Relaxed structures from a DFT study of a Si vacancy near the interface of SiO2 on Si0.75Ge0.25(001) strained to Si

They can include metastable forms and reference structures, such as a clean host or a free molecule. Learned potentials proposed many of the starting structures, and made any amorphous part.

A periodic cell (Ge20H6O69Si112, charge -2), relaxed in HSE06:
207
Lattice="10.8886 0 0 0 10.8886 0 0.5327 0.1803 30.2467" pbc="T T T"
O 2.828 8.229 0.19
O 8.326 2.749 0.298
Si 1.673 7.133 0.645
Si 1.299 1.329 0.737
Si 4.431 4.167 0.666
Si 3.95 9.349 0.677
Si 7.254 1.599 0.81
Si 7.487 7.429 0.829
Si 9.182 9.161 0.811
Si 9.439 3.817 0.894
Si 2.843 5.461 1.895
Si 2.83 0.076 2.007
Si 8.341 5.57 2.037
Si 0.126 8.248 2.031
Si 5.601 8.249 1.996
Si 5.695 2.818 2.099
Si 0.054 2.639 2.216
Si 8.305 10.899 2.151
Si 4.225 6.828 3.318
Si 4.219 1.452 3.368
Si 1.518 4.111 3.358
Si 9.721 6.856 3.438
Si 1.496 9.609 3.413
Si 7.011 4.199 3.46
Si 6.869 9.598 3.463
Si 9.623 1.333 3.579
Si 2.901 8.229 4.719
Ge 5.523 0.078 4.84
Si 2.891 2.814 4.764
Si 8.334 2.817 4.846
Ge 0.171 5.46 4.817
Ge 5.556 5.507 4.813
Si 8.32 8.244 4.769
Ge 0.147 10.894 4.911
Ge 1.535 1.484 6.24
Ge 6.953 1.461 6.233
Si 4.202 4.136 6.216
Ge 1.56 6.894 6.193
Ge 6.972 6.904 6.222
Si 4.183 9.557 6.214
Si 9.688 4.122 6.253
Si 9.636 9.534 6.251
Si 8.327 0.059 7.608
Si 5.566 2.814 7.597
Si 2.897 5.517 7.611
Si 8.344 5.502 7.602
Si 0.137 8.213 7.599
Si 5.587 8.269 7.619
Si 2.852 10.925 7.595
Si 0.156 2.836 7.674
Si 4.195 1.443 8.91
Si 6.972 4.14 8.945
Si 9.678 1.422 8.985
Si 1.532 4.223 9.031
Si 4.225 6.902 8.983
Si 9.679 6.877 8.982
Si 1.487 9.572 8.967
Si 6.985 9.599 8.99
Ge 5.535 0.08 10.305
Si 2.889 2.797 10.31
Si 8.337 2.815 10.331
Ge 5.608 5.5 10.342
Si 2.876 8.274 10.358
Si 8.396 8.271 10.361
Ge 10.988 10.889 10.398
Ge 11.067 5.628 10.477
Ge 1.611 1.371 11.727
Ge 6.905 1.479 11.712
Si 4.235 4.114 11.714
Si 9.695 4.138 11.744
Ge 7.018 6.892 11.749
Si 4.158 9.67 11.743
Si 9.764 9.444 11.896
Ge 1.548 7.103 12
Si 11.061 2.727 13.032
Si 5.519 8.255 13.01
Si 8.204 10.825 12.95
Si 2.924 5.46 13.096
Si 8.424 5.528 13.149
Si 5.562 2.828 13.17
Si 2.717 10.775 13.256
Si 0.481 8.59 13.82
Si 9.601 1.278 14.189
Si 4.182 1.372 14.442
Si 1.556 4.058 14.407
Si 4.222 6.91 14.407
Si 6.866 9.523 14.422
Si 7.023 4.184 14.489
Si 9.759 6.875 14.58
Si 10.782 10.47 15.3
Si 2.497 8.083 15.508
Si 8.339 2.592 15.651
Ge 5.718 5.705 15.832
Si 8.172 8.124 15.807
Si 3.038 2.876 15.855
Ge 11.056 5.306 15.88
Ge 5.493 10.861 15.877
O 1.05 0.43 16.143
Si 10.122 3.377 16.91
Si 3.764 9.499 16.919
Si 9.35 9.664 16.993
Si 7.261 1.088 17.091
Si 4.176 4.506 17.053
Si 1.827 6.482 17.105
Si 0.812 1.646 17.208
O 2.3 2.291 17.246
Ge 6.835 7.133 17.505
O 8.37 10.862 17.583
O 3.009 5.487 17.677
H 2.966 10.431 17.762
H 9.79 3.647 18.333
O 5.03 3.895 18.312
O 10.013 8.921 18.318
O 6.833 1.955 18.419
O 1.119 7.144 18.435
Si 5.176 8.52 18.495
O 0.358 1.028 18.653
Si 6.348 3.355 19.051
O 7.57 4.432 19.108
O 9.57 6.392 19.137
Si 10.629 7.636 19.088
Si 7.993 5.999 19.33
O 5.747 9.845 19.331
O 4.632 7.53 19.716
Si 10.968 1.173 20.224
O 9.385 1.158 20.648
O 5.885 3.075 20.571
O 10.999 8.121 20.6
O 0.737 2.552 20.742
Si 5.608 10.384 20.843
O 7.761 6.283 20.944
O 0.729 10.744 20.931
O 4.647 0.779 21.016
O 3.293 2.988 21.201
Si 4.535 7.665 21.317
Si 4.741 2.338 21.42
O 7.064 10.833 21.368
Si 10.933 9.416 21.55
O 1.589 4.939 21.601
Si 8.59 0.246 21.733
Si 1.788 3.314 21.689
O 3.025 7.265 21.748
O 4.946 9.184 21.728
O 9.368 9.724 21.846
O 5.516 6.67 22.129
Si 7.009 6.114 22.363
Si 2.305 6.053 22.53
O 6.968 4.567 22.864
O 5.214 2.529 22.963
O 0.782 9.128 22.956
O 8.629 0.973 23.177
O 1.49 2.767 23.185
O 3.441 5.244 23.351
O 1.287 6.658 23.629
O 7.68 6.965 23.581
Si 6.186 3.506 23.806
H 1.911 3.186 23.937
Si 0.641 8.047 24.135
O 9.991 7.77 24.457
Si 8.087 1.23 24.665
O 7.193 2.576 24.66
O 5.309 4.342 24.882
Si 3.91 5.132 24.877
Si 8.558 7.239 24.91
O 7.212 10.831 25.161
O 4.086 6.595 25.531
O 1.341 8.601 25.469
O 9.36 1.497 25.634
O 2.735 4.261 25.579
O 8.729 5.852 25.747
O 7.936 8.388 25.882
O 5.435 8.872 25.975
H 2.785 10.591 26.046
Si 6.886 9.593 26.162
O 0.772 2.723 26.403
Si 4.543 7.681 26.64
Si 2.107 9.426 26.626
Si 10.152 2.257 26.818
Si 2.04 3.606 26.876
O 9.349 3.629 27.175
Si 8.979 5.214 27.214
O 3.223 8.4 27.247
O 3.134 2.665 27.597
O 5.317 4.179 27.667
O 1.056 9.951 27.742
O 6.925 10.229 27.661
O 5.395 6.855 27.754
O 1.627 4.8 27.869
O 10.198 6.038 27.922
O 10.308 1.174 28.019
O 5.371 1.48 28.018
O 7.614 5.402 28.053
Si 4.583 2.863 28.282
Si 6.034 5.481 28.34
Si 6.167 0.268 28.759
Si 0.577 5.564 28.829
Si 11.033 10.809 28.775
O 9.96 9.814 29.474
O 1.379 6.761 29.559
H 7.749 7.363 29.639
O 5.128 10.222 29.575
O 7.23 0.977 29.738
O 4.441 3.185 29.859
O 10.885 4.508 29.887
O 5.782 5.412 29.941
O 1.033 0.47 29.994
H 2.41 2.513 30.09

A periodic cell (Ge40H12O138Si225, charge +1, net moment 1 μB), relaxed in HSE06:
415
Lattice="10.8886 10.8886 0 -10.8886 10.8886 0 0.5327 0.1803 30.2467" pbc="T T T"
O -8.063 8.201 0.183
O 2.821 8.21 0.182
O -2.564 2.722 0.287
O -2.554 13.608 0.28
Si 1.664 7.115 0.618
Si -6.943 9.323 0.65
Si 3.946 9.329 0.644
Si -6.467 15.028 0.635
Si 4.42 15.02 0.644
Si 1.668 17.993 0.611
Si 1.289 1.281 0.715
Si 1.292 12.172 0.714
Si -3.419 7.388 0.794
Si -1.726 9.123 0.769
Si -3.631 12.463 0.779
Si 7.251 12.459 0.778
Si -3.421 18.274 0.788
Si -1.73 20.008 0.763
Si -1.448 3.791 0.864
Si -1.437 14.676 0.856
Si 2.835 5.436 1.863
Si 2.833 16.319 1.863
Si -2.565 5.533 2.005
Si -5.296 8.213 1.963
Si 0.105 8.224 1.999
Si 5.593 8.214 1.957
Si -8.061 10.931 1.985
Si 2.828 10.934 1.987
Si -2.557 16.419 1.993
Si 0.104 19.1 1.981
Si -2.583 10.864 2.115
Si 8.303 10.86 2.11
Si -5.201 13.671 2.061
Si 5.682 13.664 2.068
Si 0.063 2.618 2.184
Si 0.065 13.505 2.186
Si 1.518 4.081 3.319
Si -6.678 6.791 3.274
Si 4.215 6.799 3.275
Si -6.671 12.307 3.326
Si 4.208 12.31 3.337
Si 1.517 14.97 3.324
Si -3.897 4.159 3.417
Si -1.185 6.823 3.397
Si -9.41 9.559 3.354
Si -4.023 9.563 3.417
Si 1.481 9.581 3.374
Si 6.862 9.562 3.415
Si -3.884 15.05 3.411
Si -1.18 17.708 3.388
Si -1.264 12.191 3.531
Si 9.621 12.186 3.524
Si -8.009 8.185 4.67
Si -2.585 8.206 4.73
Si 2.878 8.188 4.674
Si -8.002 13.663 4.718
Si 2.878 13.669 4.735
Si -2.584 19.089 4.72
Si -2.575 2.768 4.79
Ge 0.156 5.421 4.762
Ge -5.355 5.468 4.764
Ge -5.368 10.932 4.788
Ge 5.511 10.925 4.787
Si -2.566 13.664 4.796
Ge 0.156 16.312 4.765
Ge -5.34 16.358 4.755
Ge 0.133 21.726 4.841
Ge 0.138 10.868 4.87
Ge 1.543 6.841 6.14
Si -6.717 9.518 6.138
Si 4.157 9.531 6.148
Ge 1.546 17.731 6.141
Si -1.222 4.074 6.178
Ge -3.946 6.858 6.165
Si -1.262 9.502 6.194
Ge -9.36 12.295 6.152
Ge -3.946 12.311 6.181
Ge 1.515 12.348 6.207
Ge 6.922 12.314 6.18
Si -6.683 14.985 6.155
Si -1.211 14.972 6.191
Si 4.187 14.993 6.177
Ge -3.93 17.748 6.167
Si -1.269 20.382 6.189
Si -2.577 5.441 7.526
Si 2.88 5.452 7.544
Si 0.119 8.167 7.532
Si 5.535 8.207 7.536
Si -8.02 10.891 7.528
Si -2.569 10.912 7.549
Si 2.841 10.894 7.545
Si 8.293 10.891 7.543
Si -5.325 13.669 7.547
Si -2.562 16.333 7.54
Si 0.124 19.064 7.531
Si 0.137 2.743 7.555
Si -5.343 8.225 7.55
Si 0.135 13.711 7.642
Si 5.544 13.663 7.559
Si 2.873 16.363 7.579
Si 1.526 4.074 8.894
Si -1.231 6.803 8.877
Si 4.2 6.842 8.915
Si 1.477 9.524 8.887
Si -3.937 9.554 8.889
Si 6.89 9.58 8.895
Si -6.679 12.286 8.862
Si -1.237 12.292 8.93
Si 4.156 12.313 8.875
Si 9.612 12.287 8.897
Si -3.92 14.985 8.901
Si 6.948 14.987 8.896
Si -1.212 17.709 8.896
Si 4.201 17.746 8.935
Si 1.512 20.403 8.869
Si 1.503 15.1 9.021
Si -2.579 8.169 10.222
Si -2.64 19.01 10.203
Ge 0.123 5.413 10.262
Si 2.832 8.2 10.278
Ge 0.113 10.872 10.299
Ge 5.485 10.934 10.273
Ge -5.296 10.962 10.251
Si -7.99 13.627 10.261
Si 8.292 13.648 10.299
Si -2.553 13.68 10.304
Si 2.862 13.666 10.299
Ge -5.313 16.331 10.282
Ge 5.581 16.348 10.295
Si 2.873 19.141 10.318
Ge 0.165 21.783 10.258
Ge 0.14 16.53 10.486
Si 9.39 9.699 11.412
Si -1.278 9.474 11.647
Si -6.645 9.606 11.64
Si -1.224 4.068 11.688
Ge -3.893 6.836 11.696
Ge 1.509 6.787 11.686
Ge 6.951 6.819 11.724
Si 4.134 9.573 11.677
Ge -9.319 12.257 11.684
Ge -3.95 12.337 11.713
Ge 1.528 12.269 11.692
Ge 6.834 12.35 11.687
Si -6.66 14.952 11.683
Si -1.212 15.004 11.73
Si 4.19 15.012 11.691
Ge 1.517 18.073 12.014
Si 0.153 2.706 13.015
Si 0.043 8.097 13.024
Si -5.32 8.237 12.989
Si 5.507 8.227 12.987
Si -2.643 10.822 12.989
Si 8.16 10.827 13.004
Si -2.545 5.422 13.086
Si 2.908 5.406 13.06
Si -8.035 10.812 13.094
Si 2.844 10.9 13.146
Si 0.149 13.622 13.056
Si -2.562 16.32 13.115
Si 2.903 16.383 13.111
Si -5.359 13.656 13.152
Si 5.49 13.712 13.188
Si 1.39 19.994 13.97
Si 9.625 12.14 14.189
Si 1.418 9.42 14.33
Si -1.268 12.179 14.252
Si 1.556 4.021 14.391
Si 4.242 6.862 14.37
Si -3.992 9.516 14.416
Si 6.825 9.491 14.422
Si 1.553 14.955 14.406
Si 4.316 17.764 14.39
Si -1.243 6.772 14.504
Si -6.715 12.249 14.512
Si -3.931 15.008 14.517
Si 6.99 15.015 14.489
Si 4.16 12.305 14.568
Si -1.319 17.644 14.584
Si -0.031 21.419 15.373
Si 0.012 10.754 15.594
Si 8.377 13.486 15.638
Si 2.767 19.008 15.631
Si 2.79 8.123 15.713
Si -2.523 13.517 15.696
Ge 0.192 5.348 15.808
Si 8.155 8.145 15.815
Si -2.621 8.198 15.803
Ge 0.186 16.271 15.826
Si 3.017 2.889 15.898
Ge -5.078 5.732 15.859
Ge 5.724 5.707 15.851
Ge -5.32 10.884 15.882
Ge 5.556 10.899 15.906
Si 3.009 13.863 15.949
O -9.847 11.488 16.182
O 1.078 11.769 16.31
Si -0.774 3.478 16.909
Si -6.976 9.589 17.031
Si 9.384 9.664 17
Si -0.829 14.471 16.987
Si 4.168 4.531 17.073
Si 1.793 6.52 17.117
Si 3.931 9.597 17.099
Si -1.475 9.739 17.082
Si -3.604 12.024 17.137
Si 7.317 12.02 17.105
Si 4.225 15.478 17.073
Si 1.815 17.434 17.104
Si 0.796 1.771 17.299
O 2.296 2.39 17.326
O 2.304 13.524 17.444
Ge 6.853 7.134 17.539
Ge -3.945 7.178 17.521
O 8.428 10.893 17.545
Si 0.809 12.883 17.456
O 2.978 5.518 17.638
O -2.534 10.879 17.627
O 3.047 16.49 17.624
H -7.877 10.518 17.76
H 2.992 10.533 17.77
H -1.183 3.798 18.294
O -5.89 14.813 18.331
O 5.045 14.837 18.322
H -1.264 14.865 18.338
O -0.879 19.808 18.314
O 1.101 7.194 18.421
O -0.893 8.942 18.39
O -4.088 12.883 18.431
O 6.848 12.888 18.401
O 1.101 18.065 18.418
Si -5.6 8.548 18.579
Si 5.291 8.562 18.641
O 0.295 1.097 18.682
O 0.33 12.099 18.782
O -3.314 4.456 19.117
Si -4.582 14.269 19.1
Si 6.351 14.271 19.08
O -3.364 15.346 19.138
Si -0.266 18.541 19.126
O -1.284 6.398 19.173
Si -0.254 7.661 19.157
O -1.326 17.302 19.166
Si -2.858 6.004 19.382
O -5.042 9.865 19.401
Si -2.896 16.893 19.388
O 5.916 9.848 19.46
O -6.174 7.529 19.733
O 4.705 7.548 19.79
Si 0.05 1.216 20.277
Si 0.053 12.127 20.371
O 0.151 8.145 20.641
O -5.048 13.978 20.599
O 5.875 13.968 20.575
O 0.131 19.041 20.606
O -1.535 12.075 20.732
O 9.359 12.079 20.693
O 0.717 2.598 20.752
Si -5.262 10.4 20.92
O -10.172 10.775 20.932
O 0.698 13.493 20.903
O -3.111 6.295 20.969
Si 5.644 10.415 20.96
O 0.718 10.775 20.976
O -6.246 11.67 21.03
O 4.647 11.68 21.015
O -3.147 17.192 20.972
O -7.624 13.863 21.242
O 3.284 13.888 21.21
Si -6.328 7.66 21.346
Si 4.553 7.684 21.403
Si 4.73 13.238 21.445
O -3.833 10.861 21.48
O 7.055 10.912 21.537
Si -6.175 13.225 21.47
O 1.594 4.969 21.597
Si 0.053 9.438 21.608
Si 0.047 20.333 21.573
Si 1.766 3.344 21.724
O 1.597 15.853 21.662
O 3.044 18.15 21.724
O 3.035 7.28 21.765
O -5.941 9.183 21.753
O 4.946 9.211 21.798
O 9.361 9.731 21.831
Si -2.298 11.137 21.823
Si 8.61 11.161 21.815
Si 1.813 14.237 21.794
O -1.522 9.72 21.864
O -5.352 6.661 22.143
O 5.53 6.691 22.206
Si -3.862 6.105 22.399
Si -3.869 17.002 22.418
Si 2.31 6.066 22.55
Si 2.336 16.969 22.569
O -3.899 4.553 22.867
O -3.917 15.448 22.882
O 0.792 9.148 23.003
O -5.674 13.411 22.996
O 5.218 13.428 22.975
O 0.784 20.045 22.967
O 1.432 2.805 23.207
O 3.446 5.242 23.35
O -2.213 11.847 23.261
O 8.741 11.859 23.257
O 1.586 13.682 23.289
O 3.483 16.157 23.365
O 1.294 6.67 23.644
O -3.197 6.964 23.599
O -3.159 17.853 23.598
O 1.346 17.6 23.668
Si -4.698 14.391 23.839
Si 6.206 14.388 23.825
H 1.855 3.2 23.973
H 2.009 14.107 24.039
Si 0.647 8.05 24.174
Si 0.668 18.976 24.167
O -0.893 7.768 24.471
O -0.862 18.665 24.49
Si -2.811 12.107 24.728
Si 8.103 12.101 24.712
O 7.208 13.445 24.662
O -3.692 13.461 24.689
Si 3.901 5.125 24.884
Si -2.32 7.232 24.933
O -5.58 15.238 24.896
O 5.338 15.235 24.896
Si 3.93 16.011 24.898
Si -2.293 18.124 24.938
O 7.209 10.808 25.149
O -3.706 10.82 25.176
O 4.058 6.585 25.542
O 1.345 8.588 25.509
O 1.371 19.564 25.477
O 2.722 4.24 25.56
O 2.751 15.109 25.557
O 4.073 17.46 25.576
O -1.557 12.352 25.717
O 9.334 12.35 25.729
O -2.159 5.837 25.754
O -2.137 16.725 25.752
O -2.95 8.379 25.898
O 7.956 8.376 25.901
O -5.459 8.846 25.98
O 5.445 8.841 25.954
H 2.792 10.592 26.05
H -8.046 10.627 26.117
Si -4.013 9.571 26.169
Si 6.888 9.57 26.153
O 0.759 2.708 26.404
O 0.766 13.589 26.397
Si 4.544 7.67 26.641
Si 2.126 9.429 26.645
Si -6.351 7.671 26.669
Si -8.747 9.459 26.659
Si -0.737 2.251 26.866
Si 2.03 3.59 26.862
Si -0.731 13.134 26.856
Si 2.037 14.47 26.855
O -1.536 3.626 27.212
Si -1.915 5.207 27.224
O -1.526 14.51 27.21
Si -1.907 16.09 27.222
O -7.662 8.401 27.278
O 3.245 8.409 27.267
O -7.764 13.536 27.58
O 3.123 13.532 27.59
O -3.967 10.199 27.67
O 6.917 10.207 27.651
O -5.577 15.048 27.663
O 5.301 15.062 27.669
O 5.393 6.839 27.753
O -5.499 6.853 27.788
O 1.082 9.953 27.77
O 1.625 15.679 27.831
O 1.077 20.855 27.772
O 1.624 4.788 27.854
O -0.701 6.04 27.931
O -0.7 16.925 27.939
O -5.524 12.352 28.008
O 5.371 12.36 28
O -3.282 5.392 28.06
O -0.55 12.071 28.074
O 10.335 12.085 28.09
O -3.278 16.274 28.052
Si -6.317 13.733 28.263
Si 4.572 13.736 28.265
Si -4.859 16.351 28.326
Si 6.027 16.357 28.342
Si -4.731 11.139 28.742
Si 6.157 11.142 28.732
Si 0.575 5.552 28.808
Si 0.138 10.78 28.788
Si 11.02 10.786 28.793
Si 0.584 16.434 28.8
O -0.954 9.767 29.439
O 9.925 9.769 29.434
O 1.378 6.749 29.542
O 1.393 17.628 29.53
H -3.162 7.321 29.608
O -5.773 10.213 29.567
O 5.115 10.217 29.559
H -3.166 18.208 29.602
O -3.665 11.843 29.724
O 7.223 11.842 29.719
O 4.416 14.044 29.849
O -6.479 14.05 29.846
O 0.007 4.498 29.88
O 0.027 15.373 29.874
O -5.11 16.276 29.934
O 5.784 16.27 29.95
H 2.382 2.413 30.004
H 2.387 13.311 30.012
O -9.922 11.264 30.087
O 0.977 11.27 30.075
